ScAl [Pm-3m], Os on Sc's site by r2SCAN meta-GGA (remark: not checked against measurements) -> heat of solution of osmium (references: bulk Os and bulk Sc) 1.08 eV
O-vacancy–H complex, i.e. one H sitting in V_O, in a-In2O3 (150 atoms per supercell) by r2SCAN meta-GGA (remark: a learned potential made the glass; not checked against measurements) -> standard deviation over vacancy sites of the energy change per H on trapping H from H2 gas, charge 0 for the empty and +1 for the filled vacancy, Fermi level at the conduction band minimum (CBM) 0.64 eV, standard deviation over vacancy sites of the energy change per H on trapping H from H2 gas, charge +2 for the empty and +1 for the filled vacancy, Fermi level at the conduction band minimum (CBM) 0.23 eV
Hf0.5Zr0.5O2, tetragonal, S.G. P42/nmc, cation sites 6.25% Y and 6.25% P, unstressed, disorder represented by a single Hf14Zr14Y2P2O64 quasirandom cell by r²SCAN+rVV10 (remark: not checked against measurements; the tetragonal cell is distorted, and is tetragonal only on average) -> computed bandgap (counting any defect levels) 4.61 eV
HfF4(100), ligand transfer F* + AlCl(CH3)2 → CH3* + AlFCl(CH3), which hands CH3 to a top Hf atom (originally bonded to 6 F; already with 2 CH3 in place of as many F), 1.52 nm² cell by RPBE//r²SCAN+rVV10 (remark: not checked against measurements; other bonds change too) -> reaction energy with products still adsorbed, relative to the separated reactants 1.12 eV
H-terminated Si(100)-(2×1) (one H per dimer atom), F atom (in C4F5; bonded to C; F-C 1.31 Å; one of 4 alike) of reacted hexafluorobutadiene (split into C4F5 (on Si) and F (on Si)), at a coverage of 0.85/nm² by r²SCAN ΔSCF on r²SCAN+rVV10 geometries (remark: not checked against measurements; other products may be lower) -> F 1s binding energy shift with respect to the F–C (1.31 Å) F of the free C4F6 molecule -1.89 eV, initial-state part of the F 1s shift (relative to F bonded to C in gaseous C4F6, F-C 1.31 Å) -0.58 eV, final-state (screening) part of the F 1s shift (relative to F bonded to C in gaseous C4F6, F-C 1.31 Å) -1.31 eV
amorphous oxide of Ga and Zn in the atomic ratio 1:2, O atom (neighbours Zn at 1.94 Å (which has 3 O), Ga at 1.95 Å (4 O), Zn at 2.02 Å (4 O), Zn at 2.14 Å (5 O); 3.47 Å from the defect) at an O vacancy (charge +2; the missing O was bonded to 1 Ga and 3 Zn; nearest metals Zn at 2.3 Å, Zn at 2.4 Å, Zn at 2.7 Å, Ga at 3.0 Å and Ga at 3.5 Å), 1 eV broadening, energies calibrated against the measured ZnO peak by r²SCAN with half a core hole (remark: such values missed their lab check; a learned potential made the glass) -> leading-edge position of the O K-edge XAS at σ_abs = 0.25 Mb 532.09 eV, centroid energy of the O K-edge absorption spectrum between 528 and 548 eV 538.85 eV, X-ray absorption peak energy Ep (O K edge, 1st of 4 peaks) 533.9 eV, photon energy of O K-edge absorption peak 2 of 4 536.1 eV, energy of the 3rd of 4 peaks in the O K-edge XAS spectrum 537.9 eV, O K-edge XANES peak energy (peak 4 of 4) 545.6 eV
Zn-decorated (0001) Σ7 twist GB in HCP Ru, occupying Ru lattice sites, 2.26 solutes per nm² by PBEsol + Landauer transport (remark: the same calculation in r2SCAN missed its lab check on pure metals' clean boundaries; the solute changed the boundary's structure; may not be converged) -> change in specific resistance relative to the clean grain boundary 0.226 fΩ m², ASR (area-specific resistance) 0.851 fΩ m², electron reflection coefficient R (mean) 58.8 %, Landauer G/A 0.6907 ×10¹⁵ S/m²
the reaction Ir(cyclo[C(CH2CH2)CHCHCHCH])* → Ir* + cyclo[C(CH2CH2)CHCHCHCH]* on Ir(100) by harmonic transition-state theory on optB88-vdW//rev-vdW-DF2 (remark: the same calculation in rev-vdW-DF2 missed its lab check on barriers; the surface itself rearranges; the barrier may be far too high, as the path may not begin at the reactant's lowest pose; only an estimate, as no saddle converged) -> log10(k_rev/s⁻¹) at 300 °C, per site at unit coverages 6.8
tetragonal ordered AlSb0.5As0.5 [#115], Ru-for-Al substitution (Ru_Al), atomically ordered alloy by DD-RSH-CAM (remark: spin-orbit coupling matters here, and is left out; less sure for a partly filled d or f shell) -> (+/0) defect level above the top of the valence band 0.33 eV, (+/0) defect level below the bottom of the conduction band 1.09 eV, (0/-) defect level above the top of the valence band 1.06 eV, (0/-) defect level below the bottom of the conduction band 0.36 eV
amorphous Ga-Zn oxide (Ga:Zn = 2:1), Ga atom (bonded to 4 O at 1.82 to 1.88 Å) (the 3rd highest in coupling of 4 such), defect-free, quenched sample 3 by HSE06 on r²SCAN geometries (remark: such values missed their lab check; a learned potential made the glass) -> quadrupole interaction constant C_Q of the ⁷¹Ga nucleus -13.7 MHz
hexagonal La2O3 [P-3m1], F on O's site next to Hf on La's site, charge +2, on the O site with 6 La at 2.73 Å, atom: F with 5 La at 2.64 to 2.76 Å, 6 O at 2.96 to 3.19 Å and 1 Hf at 3.24 Å, part of the defect by HSE06 ΔSCF on r²SCAN geometries (remark: such values missed their lab check, which had only other elements) -> F 1s XPS chemical shift vs. F on the O site (q = +1) -0.14 eV
the second transition state in the aqueous cleavage of the Si-O bond of SiF3-OGa(OH)2(H2O) (a cluster model of a silicate of Ga) by acid hydrolysis with H3O⁺, 3 further explicit waters, etchant at 1 mol/L, associative path; at this point: H transfer by ωB97M-V/SMD//B3LYP-D4 -> WBI of the Si–O bond to the leaving group 0.81, charge of the central Si in Knizia's intrinsic atomic orbital scheme 2.00 e, IAO charge on the leaving O -1.04 e
amorphous InGaZnO4 with 6.9 OH/nm², band of the bend of OH bonded to Ga and In (the highest in wavenumber of 4 such; one mode per cell) at the reacting site before the step O-H* + WF6 → O-WF5* + HF, 1.2 nm² supercell by r²SCAN+rVV10 (remark: such values missed their lab check in r2SCAN+rVV10; one small patch, and a learned potential made the glass) -> harmonic vibrational frequency 1052 cm^-1, harmonic wavenumber ν̃ of the deuterated analogue (D instead of H) 778 cm^-1
interstitial O near the interface of amorphous Al2O3 on amorphous SiO2, 0.5 Å into the amorphous Al2O3 from interface 2, bonded to 1 O + 1 Si at charge +1, bonded to 1 Al + 1 Si at charge -2 by TASK (remark: one site in one model; the defect moves or rebonds away from this site; the same calculation in HSE06 missed its lab check) -> effective correlation energy U for defect charge q = -1 0.44 eV
clean Ta(110), N atom (bonded to 5 Ta of the surface) of reacted NF3 (split into N (on Ta) and 3 × F (on Ta)), at a coverage of 0.81/nm² by PBEsol ΔSCF on r²SCAN+rVV10 geometries (remark: not checked against measurements; other products may be lower) -> work-function-corrected N 1s binding energy shift vs. N with 3 bonded F neighbours in NF3 vapour (Φ of the adsorbate-free surface added) -11.66 eV
baddeleyite (zirconia), C–Si complex (C_O–Si_Zr), ground-state configuration in each charge state by HSE06 hybrid DFT (remark: not checked against measurements) -> hydrostatic strain-induced shift in formation energy for charge state q = -2 at ΔV/V = -1.5%, with EF at the valence band maximum 178 meV, hydrostatic strain-induced shift in formation energy for charge state q = -2 at ΔV/V = +1.5%, with EF at the valence band maximum -118 meV, formation energy at -2% (001) biaxial strain relative to the unstrained crystal, charge state -2, Fermi level at the valence band maximum 81 meV, formation energy at +2% (001) biaxial strain relative to the unstrained crystal, charge state -2, Fermi level at the valence band maximum -123 meV, change in defect formation energy at -1% strain under uniaxial stress along [100], charge state -2, Fermi level at the VBM 105 meV, change in defect formation energy at +1% strain under uniaxial stress along [100], charge state -2, Fermi level at the VBM -89 meV
tetragonal strontium titanate, Re-for-Ti substitution (Re_Ti), charge +2, spin 1/2, about C1 symmetry, nucleus: O with 1 Re at 1.85 Å, 1 Ti at 2.16 Å and 2 Sr at 2.71 to 2.75 Å, 1.85 Å from the atom with the most spin by HSE06 hybrid DFT (remark: some of the distortion may be the host's own) -> smallest-magnitude principal value of the ¹⁷O hyperfine tensor -1.54 MHz, ¹⁷O principal hyperfine coupling constant (middle by magnitude) 3.71 MHz, ¹⁷O HFC principal value Aii (greatest in magnitude) 3.86 MHz, core spin-polarisation contribution to A_iso(¹⁷O) -3.17 MHz
4H-silicon carbide [#186], Cl–Ti complex (Cl_C–Ti_Si), 4H polytype, charge -1, spin 1, on the quasi-cubic site of C and the quasi-cubic site of Si, about Cs symmetry, nucleus: Cl with 2 Si at 2.22 Å and 1 Ti at 2.37 Å, part of the defect, 2.37 Å from the atom with the most spin by HSE06 hybrid DFT -> quadrupolar coupling constant CQ of chlorine-35 21.9 MHz, nuclear quadrupole coupling asymmetry η 0.70, atomic spin population (Voronoi partitioning) 0.075 electrons, PAW-sphere s spin population of the atom -0.001 electrons, integrated p spin density inside the atomic PAW sphere -0.016 electrons, atomic d spin population ρd (PAW sphere) 0.028 electrons
interstitial O in amorphous Ga-Zn oxide (Ga:Zn = 1:1), charge -1, with O bonded to Ga at 1.87 Å, Ga at 1.94 Å, Ga at 2.15 Å by r2SCAN meta-GGA (remark: a learned potential made the glass) -> Bader charge on that O atom -1.14 e
α-cristobalite SiO2(101) with 4.9 single silanols per nm², loss peak (mostly the umbrella of CH3 bonded to Si) in the infrared difference spectrum (after less before, reacting groups only, field normal to the surface, 20 cm-1 line width) of the step O-SiMe3* + SiH2Cl2 → O-SiH2Cl* + SiMe3Cl (earlier: SiMe3(NMe2) binds at O-H and loses NMe2 as HNMe2), 1.6 nm² cell by r²SCAN+rVV10 (remark: such values missed their lab check in r2SCAN+rVV10; the product may have lower forms) -> harmonic vibrational frequency 1274 cm^-1
gas-phase reaction WHF5 + H2 → WH2F4 + HF by r²SCAN-D4//ωB97X-D3(BJ) (remark: the same calculation in ωB97M-V missed its lab check on activation energies) -> activation enthalpy ΔH‡ at 298 K for the singlet pathway from isolated reactants 102.6 kJ/mol
single Pd adatom at an A step (with a square microfacet) of Au(111) by transition-state theory on r²SCAN+rVV10 (remark: this method missed its lab check on barriers) -> per-path rate constant for hopping along the foot of the step at 25 °C 370 s⁻¹, per-path rate constant for hopping along the foot of the step at 100 °C 38000 s⁻¹, per-path rate constant for hopping along the foot of the step at 250 °C 7.4e+06 s⁻¹, per-path rate constant for hopping along the foot of the step at 400 °C 1.4e+08 s⁻¹
amorphous oxide of Ga and Zn in the atomic ratio 5:1, O atom (of a hydroxyl; neighbours Ga at 1.89 Å (which has 4 O), Ga at 2.10 Å (6 O); H at 0.967 Å; 0.97 Å from the defect) at interstitial H (charge -1; as a hydroxyl; nearest metals Ga at 2.4 Å, Ga at 2.5 Å, Ga at 2.8 Å, Ga at 3.0 Å and Ga at 3.2 Å) by LAK ΔSCF on r²SCAN geometries (remark: a learned potential made the glass; metals trap two of the electrons; includes a lasting rearrangement of the glass; without the cell's charged background, about 0.2 eV higher per unit of positive charge) -> EB(O 1s) − ⟨EB(O 1s, defect-free film)⟩ 0.83 eV
a-Si3N4 with F and NH after structural rearrangement, one impact of a neutral 25 eV Br atom, incident along the surface normal, aim point 0.1 Å from the topmost Si, trajectory 0.69 Å from F (0.6 Å above the top) and 0.10 Å from Si (0.8 Å below the top), T = 0 K, depth measured down from the topmost host atom (negative above) by r²SCAN molecular dynamics (remark: one trajectory, not a mean; a learned potential made the glass) -> potential energy change at 1.2 fs -0.07 eV, potential energy change at 9.3 fs -0.07 eV, potential energy change at 17.4 fs 0.41 eV, potential energy change at 25.5 fs 3.60 eV, potential energy change at 29.2 fs 4.96 eV, potential energy change at 35.3 fs 3.85 eV
ordered Hf0.5Zr0.5O2 [#65], W-for-Zr substitution (W_Zr) by r2SCAN meta-GGA -> Bader charge of the W atom in charge state -3 1.69 e
hexagonal Ti2AlC [#194], diffusion of interstitial Rh by r2SCAN meta-GGA -> local magnetic moment on Rh in the transition state 0 Bohr magnetons, relaxation volume at the saddle point 10.3 Å3, shortest Rh-Al interatomic distance at the saddle point 2.29 Å, shortest Rh-Ti interatomic distance at the saddle point 2.51 Å
hydroxylated wurtzite ZnO(10-10), with 3.0 terminal OH, 3.0 bridging OH and 3.0 H2O per nm², C atom (in C4H13N2Si; bonded to 3 H and N; one of 4 alike) of the adsorbed product of the step O-H* + SiH(NMe2)3 → O-SiH(NMe2)2* + HNMe2, coverage 0.75 per nm² by HSE06 ΔSCF on r²SCAN+rVV10 geometries (remark: its lab check passed, but had no case like this; the product may have lower forms) -> C 1s binding energy (referenced to the vacuum level of the adsorbate-free surface, calibrated to one measured line) 290.51 eV
hydroxylated rutile SnO2(110), with 4.7 terminal OH and 4.7 bridging OH per nm², ordered monolayer of the aminosilane C8H21NSi (O-H* + R-SiMe2(NMe2) → O-SiMe2R* + HNMe2, R = butyl) by r²SCAN+rVV10 on rev-vdW-DF2 geometries (remark: this kind of calculation missed its lab check; sensitive to the slab's thickness) -> optimal packing density in terms of energy per molecule, comparing 2.33 and 3.11 2.33 molecules/nm²
monoclinic YAl3N4 [#8], Li-for-Y substitution (Li_Y), atomically ordered alloy by DD-RSH-CAM -> d_min(Li–N), q = -1 2.00 Å, Li displacement from the ideal lattice site, charge state -1 0.18 Å, d_min(Li–N), q = -2 2.00 Å, Li displacement from the ideal lattice site, charge state -2 0.04 Å
reaction in water of the HF2⁻ anion with the silicon nitride model compound Si(NH2)2(OH)-NHSiH3 to break the Si–N bond, 4 additional explicit waters, etchant concentration 1 mol/L, associative mechanism, alternative to the lowest-energy path located by ωB97M-V/SMD//B3LYP-D4 (remark: this method missed its lab check; ωB97M-V's Si-N barriers are far below those from measured etch rates) -> activation free energy at 25 °C (largest rise from the reactants or any earlier minimum) 84.9 kJ/mol
gallium nitride (GaN), Li–H complex (Li_Ga–H_i), charge 0, spin 1/2, about Cs symmetry, nucleus: Ga with 4 N at 1.94 to 1.95 Å, 3.53 Å from the atom with the most spin by r²SCAN on HSE06 geometries (remark: the isotropic part lacks core polarization; in a test radical the isotropic part was over 25% off the all-electron value) -> isotropic hf interaction constant a of ⁶⁹Ga -17.6 MHz, axial hyperfine coupling constant b of ⁶⁹Ga (with A∥ = a + 2b) 0.54 MHz
adsorbed cyclo[CH2CH2CH2CH2CHCH] on tetragonal MoSi2(110) with Mo/Si termination by r²SCAN+rVV10//rev-vdW-DF2 (remark: the same calculation in rev-vdW-DF2 missed its lab check) -> chemisorption or physisorption energy (negative if bound) -1.53 eV, E_form using CH4 gas and H2 gas as references 4.39 eV